Computed values

We ran GGA-PBE on Pt2Be in I4/mcm and found that its formation energy is -0.47 eV per atom.
When tin(II) metaphosphate in C2 is calculated with r2SCAN+rVV10, the calculated least direct gap is 4.46 eV.
When YWN₃ in R3c is calculated with r²SCAN, the calculated least direct gap is 1.97 eV.
We ran optB86b-vdW on BaAs4O6S in P6/mmm and found that its net magnetic moment is 0.00 μB per atom.